Relaxed structures from a DFT study of Ta on Si's site at the 90° Shockley partial in Si (Fd-3m)

They can include metastable forms and reference structures, such as a clean host or a free molecule. Learned potentials proposed many of the starting structures, and made any amorphous part.

The defect in the dipole's cell (Si575Ta, charge -1), relaxed in r2SCAN:
576
Lattice="18.8602 -18.9094 0.0129 21.0645 18.9094 -0.0214 0 0 15.3992" pbc="T T T"
Si 19.638 -16.154 0.033
Si 21.826 -15.355 0.028
Si 15.069 -12.993 0.025
Si 21.731 -13.001 0.017
Si 17.29 -12.201 0.025
Si 23.913 -12.178 0.011
Si 10.549 -9.876 0.028
Si 17.26 -9.836 0.016
Si 23.876 -9.844 0.003
Si 12.782 -9.056 0.005
Si 19.485 -9.051 0.011
Si 19.517 -6.689 0.007
Si 8.257 -5.887 0.017
Si 15.067 -5.895 0.006
Si 21.745 -5.901 0
Si 28.199 -3.725 -0.003
Si 34.802 -3.643 0.009
Si 8.183 -3.513 0.005
Si 15.167 -3.528 0.002
Si 21.854 -3.541 -0.001
Si 3.675 -2.76 0.03
Si 17.441 -2.752 0
Si 17.746 -0.402 0.007
Si 36.641 -0.433 0.022
Si 20.266 2.75 -0.001
Si 34.002 2.727 0.034
Si 7.343 2.792 0.004
Si 13.748 2.9 0.012
Si 22.519 3.539 0
Si 15.956 3.614 0
Si 36.217 3.554 0.017
Si 29.368 5.801 0.034
Si 22.621 5.899 -0.001
Si 16.014 5.952 0.001
Si 31.611 6.629 0.02
Si 18.226 6.719 -0.003
Si 24.867 6.67 0.006
Si 24.893 9.038 0.005
Si 18.242 9.066 0
Si 27.129 9.82 0.019
Si 13.839 9.854 0.014
Si 20.452 9.852 -0.002
Si 13.811 12.193 0.025
Si 20.415 12.208 0
Si 27.101 12.197 0.007
Si 22.626 12.993 0.001
Si 22.529 15.352 0.005
Si 18.094 16.123 0.007
Si 3.352 -0.4 0.095
Si 1.087 0.394 0.051
Si 7.633 0.428 0.078
Si 34.41 0.393 0.079
Si 29.361 3.399 0.068
Si 13.352 0.617 0.26
Ta 31.869 -1.128 0.514
Si 11.139 0.619 1.255
Si 11.718 -3.425 1.808
Si 27.839 -0.461 1.839
Si 23.344 0.382 1.846
Si 10.582 2.871 1.758
Si 18.423 -12.986 1.947
Si 25.031 -12.951 1.922
Si 20.629 -12.198 1.94
Si 13.893 -9.863 1.938
Si 20.594 -9.841 1.933
Si 27.197 -9.798 1.896
Si 16.132 -9.06 1.943
Si 29.419 -9.053 1.911
Si 22.801 -9.043 1.93
Si 16.165 -6.683 1.941
Si 22.83 -6.692 1.925
Si 29.422 -6.722 1.909
Si 9.433 -6.642 1.937
Si 18.412 -5.904 1.934
Si 25.045 -5.913 1.913
Si 11.684 -5.825 1.873
Si 31.577 -5.796 1.918
Si 25.138 -3.558 1.92
Si 18.519 -3.54 1.934
Si 27.353 -2.786 1.947
Si 14.056 -2.698 1.906
Si 20.771 -2.749 1.921
Si 33.689 -2.737 1.85
Si 21.064 -0.398 1.902
Si 37.708 0.411 1.931
Si 23.635 2.733 1.909
Si 4.08 2.763 1.942
Si 16.97 2.762 1.929
Si 25.933 3.473 1.906
Si 6.232 3.613 1.908
Si 19.197 3.55 1.925
Si 12.715 3.737 1.916
Si 32.731 5.784 1.945
Si 19.297 5.907 1.922
Si 25.996 5.852 1.917
Si 12.735 6.045 1.922
Si 21.524 6.697 1.923
Si 8.351 6.784 1.857
Si 14.946 6.757 1.924
Si 28.268 9.017 1.943
Si 14.944 9.088 1.93
Si 21.553 9.057 1.925
Si 23.78 9.842 1.927
Si 17.146 9.86 1.926
Si 17.105 12.203 1.928
Si 23.752 12.208 1.929
Si 19.299 12.993 1.927
Si 25.976 13.005 1.932
Si 19.202 15.343 1.933
Si 21.389 16.145 1.929
Si 21.079 18.505 1.941
Si 16.32 -16.137 1.956
Si 18.523 -15.344 1.958
Si 13.9 -12.255 1.952
Si 9.43 -9.047 1.951
Si 4.83 -3.537 1.957
Si 31.452 -3.399 2.03
Si 7.054 -2.708 1.963
Si 14.533 -0.37 2.005
Si 4.483 0.415 2.013
Si 16.751 0.406 1.954
Si 30.436 2.501 2.01
Si 32.733 3.365 1.96
Si 28.257 6.614 1.963
Si 6.795 -0.34 2.114
Si 33.441 -0.3 2.142
Si 30.212 0.088 2.11
Si 11.235 -0.34 3.463
Si 26.615 0.333 3.695
Si 9.472 3.69 3.693
Si 26.089 -9.067 3.829
Si 26.094 -6.741 3.836
Si 12.79 -6.634 3.829
Si 28.307 -6.034 3.837
Si 21.745 -5.899 3.848
Si 21.85 -3.544 3.843
Si 34.746 -3.523 3.832
Si 24.076 -2.756 3.836
Si 10.656 -2.648 3.755
Si 24.365 -0.408 3.784
Si 13.688 2.788 3.821
Si 20.279 2.751 3.845
Si 22.533 3.535 3.833
Si 15.903 3.563 3.848
Si 15.991 5.917 3.846
Si 22.633 5.9 3.84
Si 9.455 6.017 3.758
Si 18.207 6.696 3.845
Si 24.882 6.674 3.838
Si 11.646 6.79 3.84
Si 18.232 9.047 3.843
Si 11.638 9.113 3.84
Si 24.911 9.052 3.845
Si 20.442 9.841 3.849
Si 13.836 9.897 3.832
Si 13.796 12.246 3.823
Si 20.407 12.197 3.85
Si 15.989 13.027 3.83
Si 18.082 16.155 3.85
Si 19.648 -16.143 3.884
Si 21.834 -15.341 3.878
Si 15.083 -12.987 3.874
Si 21.736 -12.99 3.866
Si 17.302 -12.198 3.872
Si 23.928 -12.192 3.856
Si 10.546 -9.88 3.872
Si 17.268 -9.837 3.864
Si 23.89 -9.85 3.85
Si 19.491 -9.052 3.859
Si 12.774 -9.034 3.854
Si 19.522 -6.693 3.854
Si 15.051 -5.869 3.864
Si 8.32 -5.807 3.869
Si 28.312 -3.732 3.859
Si 15.126 -3.491 3.867
Si 8.307 -3.391 3.86
Si 3.651 -2.766 3.874
Si 17.42 -2.739 3.86
Si 3.334 -0.404 3.882
Si 17.73 -0.39 3.912
Si 36.73 -0.392 3.894
Si 1.101 0.406 3.868
Si 13.433 0.429 3.897
Si 20.005 0.398 3.858
Si 27.015 2.669 3.857
Si 34.023 2.767 3.888
Si 7.299 2.896 3.859
Si 29.357 3.355 3.936
Si 36.243 3.565 3.864
Si 29.37 5.771 3.901
Si 31.609 6.623 3.866
Si 27.151 9.853 3.857
Si 27.144 12.247 3.852
Si 22.615 12.985 3.851
Si 22.514 15.343 3.853
Si 34.522 0.447 4.006
Si 30.433 -2.859 4.068
Si 7.706 0.605 4.129
Si 29.943 -0.591 4.477
Si 9.911 0.611 5.126
Si 27.74 -0.597 5.502
Si 10.45 2.856 5.625
Si 27.195 -9.824 5.75
Si 11.707 -3.434 5.74
Si 23.338 0.395 5.732
Si 12.662 3.593 5.746
Si 12.705 5.941 5.749
Si 8.358 6.752 5.708
Si 17.095 12.199 5.746
Si 16.319 -16.139 5.821
Si 18.524 -15.346 5.814
Si 18.422 -12.988 5.802
Si 25.025 -12.942 5.795
Si 13.943 -12.203 5.799
Si 20.629 -12.201 5.794
Si 13.915 -9.828 5.78
Si 20.59 -9.846 5.786
Si 9.428 -9.054 5.796
Si 22.798 -9.054 5.775
Si 29.4 -9.055 5.78
Si 16.149 -9.044 5.787
Si 9.431 -6.651 5.791
Si 16.179 -6.677 5.779
Si 22.82 -6.707 5.773
Si 29.397 -6.734 5.784
Si 31.601 -5.985 5.815
Si 18.423 -5.901 5.777
Si 25.03 -5.935 5.761
Si 11.677 -5.833 5.766
Si 4.814 -3.553 5.789
Si 25.091 -3.599 5.768
Si 18.531 -3.542 5.773
Si 27.298 -2.874 5.755
Si 33.694 -2.776 5.799
Si 7.024 -2.709 5.777
Si 14.015 -2.693 5.815
Si 20.781 -2.747 5.768
Si 21.088 -0.399 5.767
Si 4.317 0.407 5.837
Si 16.595 0.411 5.835
Si 37.789 0.42 5.809
Si 23.614 2.746 5.765
Si 4.081 2.773 5.792
Si 16.958 2.754 5.773
Si 19.193 3.543 5.766
Si 25.893 3.506 5.758
Si 32.859 3.519 5.829
Si 6.238 3.631 5.803
Si 19.296 5.903 5.767
Si 25.982 5.875 5.769
Si 32.784 5.888 5.797
Si 28.241 6.639 5.794
Si 14.91 6.73 5.758
Si 21.525 6.687 5.766
Si 21.553 9.049 5.769
Si 28.26 9.031 5.783
Si 14.92 9.081 5.756
Si 17.131 9.85 5.756
Si 23.78 9.83 5.771
Si 23.746 12.196 5.772
Si 19.295 12.993 5.771
Si 25.968 12.991 5.774
Si 19.196 15.347 5.774
Si 21.392 16.146 5.779
Si 21.161 18.516 5.803
Si 31.572 -3.669 5.905
Si 6.527 -0.373 5.889
Si 33.438 -0.417 5.854
Si 14.27 -0.332 5.941
Si 30.64 2.669 5.886
Si 31.231 0.362 6.171
Si 9.814 -0.372 7.311
Si 26.774 0.327 7.508
Si 10.405 -2.681 7.598
Si 24.456 -0.408 7.62
Si 9.467 3.677 7.585
Si 9.443 5.999 7.635
Si 19.651 -16.147 7.741
Si 21.836 -15.345 7.731
Si 15.073 -12.993 7.731
Si 21.742 -12.988 7.719
Si 17.294 -12.199 7.727
Si 23.926 -12.159 7.712
Si 10.546 -9.866 7.727
Si 17.261 -9.834 7.717
Si 23.899 -9.817 7.703
Si 12.782 -9.052 7.706
Si 19.486 -9.049 7.711
Si 26.106 -9.035 7.675
Si 12.811 -6.666 7.679
Si 19.517 -6.688 7.707
Si 26.126 -6.696 7.685
Si 8.256 -5.886 7.714
Si 15.066 -5.893 7.705
Si 21.744 -5.898 7.698
Si 28.337 -5.926 7.704
Si 28.38 -3.58 7.713
Si 34.801 -3.624 7.693
Si 8.182 -3.512 7.703
Si 15.165 -3.526 7.701
Si 21.847 -3.539 7.698
Si 3.672 -2.762 7.731
Si 17.437 -2.75 7.696
Si 24.081 -2.75 7.687
Si 17.749 -0.401 7.7
Si 36.733 -0.407 7.719
Si 19.994 0.399 7.675
Si 34.52 0.375 7.739
Si 20.267 2.75 7.693
Si 27.028 2.687 7.659
Si 7.342 2.79 7.704
Si 13.748 2.899 7.707
Si 29.338 3.427 7.74
Si 22.518 3.538 7.691
Si 15.955 3.618 7.69
Si 36.229 3.553 7.733
Si 29.361 5.823 7.72
Si 22.621 5.898 7.694
Si 16.012 5.957 7.683
Si 31.607 6.643 7.717
Si 11.647 6.744 7.671
Si 18.223 6.725 7.688
Si 24.869 6.667 7.696
Si 24.893 9.036 7.7
Si 11.642 9.065 7.674
Si 18.237 9.075 7.687
Si 13.848 9.83 7.705
Si 27.129 9.819 7.71
Si 20.451 9.851 7.693
Si 13.822 12.16 7.726
Si 20.412 12.207 7.697
Si 27.101 12.197 7.702
Si 16.014 12.951 7.685
Si 22.625 12.991 7.699
Si 22.525 15.349 7.705
Si 18.1 16.136 7.708
Si 3.37 -0.399 7.81
Si 1.117 0.402 7.783
Si 7.63 0.427 7.779
Si 34.02 2.712 7.756
Si 30.594 -2.846 7.854
Si 13.354 0.616 7.957
Si 31.142 -0.607 8.36
Si 11.14 0.616 8.952
Si 11.718 -3.422 9.507
Si 33.312 -0.609 9.47
Si 23.322 0.39 9.548
Si 10.582 2.867 9.456
Si 18.422 -12.99 9.65
Si 25.025 -12.961 9.622
Si 20.629 -12.198 9.641
Si 13.889 -9.864 9.638
Si 20.594 -9.842 9.633
Si 27.184 -9.822 9.595
Si 16.128 -9.062 9.643
Si 29.402 -9.099 9.609
Si 22.802 -9.042 9.628
Si 29.394 -6.78 9.61
Si 16.162 -6.685 9.641
Si 22.828 -6.692 9.622
Si 9.432 -6.637 9.635
Si 18.407 -5.905 9.632
Si 25.043 -5.91 9.609
Si 11.684 -5.822 9.573
Si 25.132 -3.558 9.611
Si 18.509 -3.54 9.632
Si 33.736 -2.901 9.642
Si 27.348 -2.786 9.638
Si 14.056 -2.696 9.606
Si 20.757 -2.748 9.616
Si 21.05 -0.397 9.601
Si 27.598 -0.428 9.554
Si 16.756 0.41 9.649
Si 23.623 2.739 9.608
Si 4.081 2.758 9.645
Si 16.969 2.768 9.623
Si 25.918 3.484 9.607
Si 6.231 3.606 9.609
Si 19.199 3.551 9.62
Si 12.716 3.731 9.613
Si 32.718 5.795 9.641
Si 19.296 5.908 9.615
Si 25.989 5.862 9.617
Si 12.737 6.037 9.618
Si 14.953 6.736 9.617
Si 21.525 6.694 9.62
Si 8.343 6.766 9.556
Si 28.264 9.027 9.637
Si 14.955 9.059 9.621
Si 21.552 9.055 9.622
Si 23.78 9.838 9.624
Si 17.149 9.854 9.621
Si 17.109 12.199 9.625
Si 23.752 12.204 9.627
Si 19.303 12.989 9.627
Si 25.977 13 9.63
Si 19.198 15.339 9.636
Si 21.387 16.14 9.633
Si 16.324 -16.149 9.671
Si 18.524 -15.347 9.663
Si 13.893 -12.257 9.653
Si 9.427 -9.04 9.65
Si 31.587 -6.019 9.688
Si 4.829 -3.542 9.657
Si 7.054 -2.71 9.662
Si 14.537 -0.368 9.703
Si 4.49 0.412 9.728
Si 37.705 0.398 9.673
Si 30.374 2.643 9.729
Si 32.727 3.377 9.664
Si 28.249 6.629 9.657
Si 21.08 18.501 9.661
Si 31.565 -3.699 9.769
Si 6.8 -0.342 9.819
Si 29.789 0.337 9.984
Si 11.238 -0.34 11.162
Si 9.472 3.679 11.392
Si 23.884 -9.856 11.549
Si 26.082 -9.076 11.527
Si 26.082 -6.749 11.532
Si 12.789 -6.631 11.528
Si 28.296 -6.049 11.528
Si 21.734 -5.906 11.544
Si 28.322 -3.743 11.537
Si 21.83 -3.55 11.535
Si 24.051 -2.759 11.522
Si 10.657 -2.647 11.456
Si 24.297 -0.405 11.509
Si 36.545 -0.421 11.542
Si 34.224 0.315 11.512
Si 26.519 0.358 11.463
Si 13.689 2.787 11.522
Si 20.277 2.753 11.546
Si 22.531 3.537 11.539
Si 15.906 3.56 11.549
Si 15.993 5.913 11.549
Si 22.631 5.901 11.543
Si 9.451 6.003 11.456
Si 18.21 6.69 11.542
Si 24.88 6.674 11.544
Si 11.643 6.767 11.539
Si 18.235 9.04 11.542
Si 11.636 9.084 11.54
Si 24.909 9.052 11.547
Si 20.444 9.837 11.549
Si 19.647 -16.151 11.587
Si 21.832 -15.346 11.579
Si 15.057 -13.02 11.573
Si 21.732 -12.996 11.566
Si 17.281 -12.22 11.571
Si 23.923 -12.198 11.556
Si 10.543 -9.873 11.57
Si 17.256 -9.853 11.563
Si 19.48 -9.063 11.556
Si 12.771 -9.032 11.554
Si 19.512 -6.702 11.551
Si 15.051 -5.867 11.564
Si 8.319 -5.808 11.571
Si 34.782 -3.606 11.605
Si 15.126 -3.489 11.568
Si 8.308 -3.392 11.56
Si 3.651 -2.771 11.575
Si 17.419 -2.737 11.56
Si 3.329 -0.41 11.591
Si 17.73 -0.386 11.614
Si 1.091 0.398 11.586
Si 13.437 0.429 11.596
Si 20.005 0.4 11.565
Si 26.986 2.69 11.568
Si 33.97 2.689 11.574
Si 7.299 2.888 11.559
Si 36.198 3.52 11.561
Si 29.349 5.818 11.611
Si 31.6 6.634 11.567
Si 13.857 9.799 11.551
Si 27.15 9.851 11.559
Si 13.838 12.114 11.566
Si 20.409 12.193 11.551
Si 27.144 12.245 11.553
Si 16.006 12.96 11.56
Si 22.617 12.982 11.551
Si 22.514 15.339 11.554
Si 18.082 16.14 11.562
Si 30.457 -2.881 11.681
Si 29.317 3.424 11.676
Si 7.711 0.599 11.832
Si 29.927 -0.622 12.163
Si 9.915 0.609 12.828
Si 27.72 -0.633 13.195
Si 10.45 2.855 13.327
Si 27.185 -9.841 13.446
Si 25.052 -3.617 13.445
Si 11.708 -3.434 13.441
Si 27.253 -2.91 13.42
Si 12.663 3.59 13.45
Si 8.354 6.739 13.405
Si 16.294 -16.161 13.511
Si 18.502 -15.364 13.507
Si 18.407 -13.003 13.499
Si 25.02 -12.951 13.493
Si 13.928 -12.214 13.494
Si 20.616 -12.214 13.492
Si 20.579 -9.858 13.484
Si 13.909 -9.836 13.477
Si 9.428 -9.055 13.5
Si 22.785 -9.067 13.473
Si 29.391 -9.082 13.473
Si 16.144 -9.05 13.485
Si 29.379 -6.768 13.47
Si 9.432 -6.652 13.493
Si 16.177 -6.681 13.478
Si 22.802 -6.72 13.469
Si 25.009 -5.954 13.454
Si 31.59 -6.044 13.483
Si 18.421 -5.903 13.477
Si 11.678 -5.833 13.467
Si 31.53 -3.739 13.546
Si 4.815 -3.556 13.49
Si 18.53 -3.543 13.473
Si 33.654 -2.82 13.538
Si 7.025 -2.712 13.478
Si 14.016 -2.692 13.516
Si 20.78 -2.748 13.471
Si 21.079 -0.399 13.484
Si 4.322 0.404 13.535
Si 16.594 0.413 13.539
Si 23.326 0.396 13.47
Si 37.655 0.384 13.473
Si 23.611 2.747 13.475
Si 4.08 2.768 13.491
Si 16.958 2.756 13.478
Si 19.194 3.543 13.469
Si 25.889 3.51 13.484
Si 32.82 3.494 13.51
Si 6.236 3.624 13.502
Si 12.705 5.935 13.454
Si 19.295 5.903 13.47
Si 25.979 5.879 13.48
Si 32.769 5.869 13.487
Si 28.236 6.648 13.519
Si 14.915 6.708 13.475
Si 21.525 6.687 13.469
Si 14.93 9.049 13.49
Si 21.553 9.048 13.472
Si 28.258 9.037 13.493
Si 17.141 9.82 13.466
Si 23.78 9.829 13.474
Si 17.114 12.159 13.465
Si 23.747 12.195 13.473
Si 19.298 12.987 13.473
Si 25.969 12.988 13.476
Si 19.204 15.344 13.479
Si 21.393 16.144 13.481
Si 21.077 18.505 13.484
Si 6.53 -0.376 13.59
Si 33.31 -0.442 13.558
Si 14.27 -0.33 13.643
Si 30.598 2.645 13.58
Si 31.083 0.325 13.923
Si 9.817 -0.373 15.013
Si 26.847 0.293 15.245
Si 30.309 -2.908 15.344
Si 10.406 -2.682 15.299
Si 24.499 -0.417 15.332
Si 9.467 3.68 15.286
Si 9.443 6.003 15.336
Si 26.078 -9.077 15.372
Si 26.072 -6.753 15.381
Si 12.812 -6.669 15.378
Si 28.276 -6.032 15.391
Si 24.09 -2.754 15.387
Si 19.987 0.399 15.386
Si 27.052 2.664 15.365
Si 11.646 6.749 15.374
Si 11.641 9.073 15.378
Si 16.018 12.934 15.382
